Computed values

rev-vdW-DF2 run on trigonal ordered W0.5Mo0.5SeTe (P3m1), neutral antisite Mo on the Te sublattice (Mo_Te) (next to 3 Mo), 24-atom cell finished: average displacement of first-nearest-neighbor atoms away from the defect site = -0.093 Å, maximum atomic displacement in the host lattice = 0.108 Å
PBEsol run on hexagonal InAlO3 (P63/mmc), neutral O vacancy (V_O) (4-fold site), 40-atom cell (remark: doubtful: the result may have an error that comes from the set-up or the analysis) finished: average displacement of first-nearest-neighbor atoms away from the defect site = 0.175 Å
PBE run on NaLiHg (P-6m2), neutral Li-on-Hg antisite, 36-atom cell finished: average displacement of first-nearest-neighbor atoms away from the defect site = 0.037 Å, maximum atomic displacement in the host lattice = 0.721 Å
PBE+D3(BJ) run on triclinic ordered Sb2Se0.5Te2.5 (P1), neutral antisite Sb on the Te sublattice (Sb_Te) (site 1 of 5), 30-atom cell finished: average displacement of first-nearest-neighbor atoms away from the defect site = -0.132 Å, maximum atomic displacement in the host lattice = 0.150 Å
r²SCAN run on triclinic YScAlN3 (P1), neutral Y vacancy (V_Y) (site 2 of 2), 24-atom cell finished: average displacement of first-nearest-neighbor atoms away from the defect site = 0.069 Å, maximum atomic displacement in the host lattice = 0.177 Å
PBEsol run on tetragonal NaZnP (P4/nmm), neutral antisite Zn on the Na sublattice (Zn_Na), 24-atom cell finished: average displacement of first-nearest-neighbor atoms away from the defect site = -0.031 Å, maximum atomic displacement in the host lattice = 0.041 Å
PBEsol run on O3-NaRhO2 (R-3m), neutral Rh-on-Na antisite, under -3% of biaxial strain in the (0001) plane, 28-atom cell finished: average displacement of first-nearest-neighbor atoms away from the defect site = -0.043 Å, maximum atomic displacement in the host lattice = 0.076 Å
PBE run on W3MoO12 (P4mm), neutral W vacancy (site 3 of 3), 32-atom cell finished: average displacement of first-nearest-neighbor atoms away from the defect site = 0.067 Å, maximum atomic displacement in the host lattice = 0.246 Å
LDA run on rhombohedral InScZnO4 (R3m), neutral O vacancy (V_O) (next to 3 In and 1 Zn), 28-atom cell finished: average displacement of first-nearest-neighbor atoms away from the defect site = -0.101 Å, maximum atomic displacement in the host lattice = 0.322 Å
r²SCAN run on wolframite InTaO4, neutral O vacancy (V_O) (next to 1 In and 2 Ta), 24-atom cell finished: average displacement of first-nearest-neighbor atoms away from the defect site = -0.137 Å, maximum atomic displacement in the host lattice = 0.678 Å
PBEsol run on trigonal In3P2As (P3m1), neutral antisite As on the In sublattice (As_In) (next to 3 As and 1 P), 24-atom cell finished: average displacement of first-nearest-neighbor atoms away from the defect site = -0.022 Å, maximum atomic displacement in the host lattice = 0.026 Å
r²SCAN run on monoclinic TiIrSi2 (P21/m), neutral antisite Ti on the Ir sublattice (Ti_Ir), 32-atom cell finished: average displacement of first-nearest-neighbor atoms away from the defect site = 0.089 Å, maximum atomic displacement in the host lattice = 0.322 Å
PBE run on cubic Li3Bi, neutral Bi vacancy (V_Bi), 32-atom cell finished: average displacement of first-nearest-neighbor atoms away from the defect site = -0.091 Å, maximum atomic displacement in the host lattice = 0.185 Å
PBE run on monoclinic Li4SbVO6 (C2), neutral O vacancy (Vac_O) (site 2 of 3), 36-atom cell finished: average displacement of first-nearest-neighbor atoms away from the defect site = 0.093 Å, maximum atomic displacement in the host lattice = 0.309 Å
PBE run on trigonal InGa3Al2N6 (P3m1), neutral N vacancy (V_N) (site 1 of 6), 36-atom cell finished: average displacement of first-nearest-neighbor atoms away from the defect site = -0.039 Å, maximum atomic displacement in the host lattice = 0.070 Å
PBE run on tetragonal HfTaNbC3 (I4mm), neutral antisite Hf on the Nb sublattice (Hf_Nb), 30-atom cell finished: average displacement of first-nearest-neighbor atoms away from the defect site = 0.020 Å, maximum atomic displacement in the host lattice = 0.024 Å